First-principles data

With r2SCAN+rVV10, we obtain for a C atom (in C6O5W; bonded to W, and to 2 Si and 2 Ti of the surface) of reacted W(CO)6 (split into C6O5W (on Si and Ti) and O (on Si and Ti)) on bare C54-phase TiSi<sub>2</sub>(001) (coverage 0.64 per nm²) (remark: the thin slab distorts; the surface is metastable, as it has a lower form; other products may be lower) a C–W bond length of 2.28 angstrom, a minimum adsorbate–substrate bond length d(C–Si) of 1.83 angstrom, a maximum bond length r<sub>max</sub>(C–Si_surf) of 1.84 angstrom, a minimum adsorbate–substrate bond length d(C–Ti) of 2.21 angstrom, a maximum bond length r<sub>max</sub>(C–Ti_surf) of 2.50 angstrom and a height z (z = 0 at the top heavy atom of the adsorbate-free surface) of 0.8 angstrom.